DFT results

H_i in a-Sn-Zn-O (Sn:Zn = 1:2), structure 5, 154 atoms per cell
functional: DD-PBE0 + transition-state theory with r²SCAN prefactors
remark: a learned potential made the glass; the activation energy is too high, to judge by measurements on In-Ga-Zn oxides
activation energy of the defect diffusion coefficient, charge +1, 100–400 °C: 1.05 eV
lg(D0 / cm² s⁻¹), charge state +1, Arrhenius fit over 100–400 °C: -1.4

H interstitial in 1:1:4 (In:Ga:Zn) amorphous In-Ga-Zn oxide, structure 4, 156 atoms per cell
functional: HSE06 + transition-state theory with r²SCAN prefactors
remark: a learned potential made the glass; the activation energy is too high, to judge by measurements
activation energy of the defect diffusion coefficient, charge +1, 100–400 °C: 0.90 eV
lg(D0 / cm² s⁻¹), charge state +1, Arrhenius fit over 100–400 °C: -2.1

interstitial H in amorphous Sn-Zn oxide (Sn:Zn = 1:1), 155-atom sample no. 3
functional: r²SCAN + transition-state theory
remark: a learned potential made the glass; the activation energy is too high, to judge by measurements on In-Ga-Zn oxides
activation energy of the defect diffusion coefficient, charge +1, 100–400 °C: 0.98 eV
lg(D0 / cm² s⁻¹), charge state +1, Arrhenius fit over 100–400 °C: -2.4

H interstitial in 4:1:1 (In:Sn:Zn) amorphous In-Sn-Zn oxide, structure 3, 150 atoms per cell
functional: HSE06 + transition-state theory with r²SCAN prefactors
remark: a learned potential made the glass; the activation energy is too high, to judge by measurements on In-Ga-Zn oxides
activation energy of the defect diffusion coefficient, charge +1, 100–400 °C: 1.24 eV
lg(D0 / cm² s⁻¹), charge state +1, Arrhenius fit over 100–400 °C: -0.8

H_i in a-In-Ti-O (In:Ti = 5:1), structure 1, 155 atoms per cell
functional: HSE06 + transition-state theory with r²SCAN prefactors
remark: a learned potential made the glass; the activation energy is too high, to judge by measurements on In-Ga-Zn oxides; the highest saddle's energy is only estimated
activation energy of the defect diffusion coefficient, charge +1, 100–400 °C: 1.34 eV
lg(D0 / cm² s⁻¹), charge state +1, Arrhenius fit over 100–400 °C: -0.9

interstitial H in amorphous In-Si-Zn oxide (In:Si:Zn = 3:1:2), 145-atom sample no. 5
functional: HSE06 + transition-state theory with r²SCAN prefactors
remark: a learned potential made the glass; the activation energy is too high, to judge by measurements on In-Ga-Zn oxides
activation energy of the defect diffusion coefficient, charge +1, 100–400 °C: 1.17 eV
lg(D0 / cm² s⁻¹), charge state +1, Arrhenius fit over 100–400 °C: -1.4

H interstitial in 2:2:1 (In:Ga:Zn) amorphous In-Ga-Zn oxide, structure 7, 168 atoms per cell
functional: DD-PBE0 + transition-state theory with r²SCAN prefactors
remark: a learned potential made the glass; the activation energy is too high, to judge by measurements
activation energy of the defect diffusion coefficient, charge +1, 100–400 °C: 1.04 eV
lg(D0 / cm² s⁻¹), charge state +1, Arrhenius fit over 100–400 °C: -1.7

H_i in a-In-Si-O (In:Si = 14:1), structure 4, 152 atoms per cell
functional: r²SCAN + transition-state theory
remark: a learned potential made the glass; the activation energy is too high, to judge by measurements on In-Ga-Zn oxides
activation energy of the defect diffusion coefficient, charge +1, 100–400 °C: 0.97 eV
lg(D0 / cm² s⁻¹), charge state +1, Arrhenius fit over 100–400 °C: -2.0

interstitial H in amorphous In2O3 (in cells of 150 atoms), mean over samples
functional: r²SCAN + transition-state theory
remark: a learned potential made the glass; the activation energy is too high, to judge by measurements on In-Ga-Zn oxides
activation energy of the defect diffusion coefficient, charge +1, 100–400 °C: 1.25 eV

H_i in a-In-W-O (In:W = 14:1), structure 2, 156 atoms per cell
functional: DD-PBE0 + transition-state theory with r²SCAN prefactors
remark: a learned potential made the glass; the activation energy is too high, to judge by measurements on In-Ga-Zn oxides
activation energy of the defect diffusion coefficient, charge +1, 100–400 °C: 1.00 eV
lg(D0 / cm² s⁻¹), charge state +1, Arrhenius fit over 100–400 °C: -1.2

H_i in a-In-Mg-O (In:Mg = 5:1), structure 3, 145 atoms per cell
functional: DD-PBE0 + transition-state theory with r²SCAN prefactors
remark: a learned potential made the glass; the activation energy is too high, to judge by measurements on In-Ga-Zn oxides
activation energy of the defect diffusion coefficient, charge +1, 100–400 °C: 1.29 eV
lg(D0 / cm² s⁻¹), charge state +1, Arrhenius fit over 100–400 °C: -1.2

H interstitial in 3:1:2 (In:Hf:Zn) amorphous In-Hf-Zn oxide, mean over samples
functional: r²SCAN + transition-state theory
remark: a learned potential made the glass; the activation energy is too high, to judge by measurements on In-Ga-Zn oxides
activation energy of the defect diffusion coefficient, charge +1, 100–400 °C: 1.25 eV